Calculated properties

Formula, Symmetry, Theory, Remark, Result
ScHf3Si4, Pm, r²SCAN, "metallic, and in good metals electrons carry most of the heat", electronic thermal conductivity from the Wiedemann–Franz law at 300 K 22 W m-1 K-1; ratio of bulk to shear moduli (K/G) 1.63; speed of longitudinal sound waves 5.60 km s⁻¹; transverse elastic wave velocity vt 3.25 km s⁻¹; average acoustic velocity 3.61 km s⁻¹; characteristic Debye temperature Θ 417 K; minimum lattice contribution to the thermal conductivity 1.0 W m-1 K-1
ScTiB3, Cmcm, r²SCAN, -, mean atomic volume 10.2 A^3/atom
Fr2TlYBr6, Fm-3m, r2SCAN+rVV10 shifted to the HSE06 gap, -, direct absorption onset at α = 10 μm⁻¹ 5.38 eV; 589 nm absorption coefficient due to k-conserving transitions 0.00 per μm; ideal solar cell efficiency for a 0.5 μm thick absorber with direct absorption only 0.0 %
Sr5Sb2OS, P4/mmm, r2SCAN+rVV10 shifted to the HSE06 gap, -, RI at 589 nm (polarization ⊥ c) 2.91; RI at 589 nm (along c) 2.94
Rb2NaCoH6, Fm-3m, HSE06, -, computed energy gap 3.84 eV
Ag3Cr3TiS8, Cm, r²SCAN, -, second-order elastic constant C11 119 GPa; second-order elastic constant C12 37.5 GPa; second-order elastic constant C13 38.1 GPa; second-order elastic constant C22 124 GPa; second-order elastic constant C23 43.3 GPa; second-order elastic constant C33 129 GPa
Y5Zn2In, I4/mcm, r²SCAN, -, intraband plasma frequency 1.88 eV; Fermi-surface rms average of vF 1.98 ×10⁵ m/s; product of electrical resistivity ρ and carrier mean free path λ 30.0 ×10⁻¹⁶ Ω m²; minimum plasma frequency 1.75 eV; maximum plasma energy ħω_p 2.12 eV; product of resistivity and electron mean free path along the most favourable axis 23.2 ×10⁻¹⁶ Ω m²
PSe, P21/c, HSE06, -, computed Eg (direct) 2.97 eV; computed band gap including spin-orbit coupling 2.88 eV
Zr2Rh3In, P-3m1, r²SCAN, -, DOS(EF) 0.86 per eV per atom
La2NiPdSb2, P-6m2, r²SCAN, -, interband ε2 at 3 eV 11; interband ε2 at 5 eV 10
Ta2MnRu, P4/mmm, r²SCAN, -, "unscreened Drude plasma energy 5.01 eV; minimum principal-axis bare plasma energy ħω_p,min 4.96 eV; lowest plasmon energy 23.08 eV; opaque-surface solar absorptance α_sol 44 %; light transmittance τv of a 10 nm layer 13 %; width of the hyperbolic region 0.00 eV"
Zn3Fe2O7, Cmc21, HSE06, -, largest sphere-integrated Fe moment magnitude 3.33 μ_B
K3YBi2S6, C2/m, r2SCAN+rVV10, -, hole effective mass along b 0.70 m₀; hole effective mass along the a axis 0.73 m₀
KAu(IO3)4, P1, r2SCAN with spin–orbit coupling, -, SOC-induced valence-band spin splitting 69 meV; magnitude of the conduction-band spin splitting 57 meV; conduction-band spin-splitting constant α 0.25 eV Å
La12AlGe5, Immm, r²SCAN, -, NN Ge–Ge separation 2.49 Å; NN La–Ge separation 3.08 Å; NN La–Al separation 3.37 Å
Sn2GeS4, P21/c, r2SCAN+rVV10 shifted to the HSE06 gap, -, refractive index for 589 nm light polarised parallel to the b-axis 3.04; real part of the refractive index at 589 nm with the electric field 8° off the a axis 3.04; refractive index approximately perpendicular to (001) at a wavelength of 589 nm 3.15